Computed values

formula; space group; method; remark; average electron effective mass [m_e]
ZnMn2SnO6; R3; DFT (PBEsol); doubtful: the gap is so narrow that the bands may be inverted; 0.66
InAl3P2Sb2; P-4m2; r2SCAN meta-GGA; -; 0.33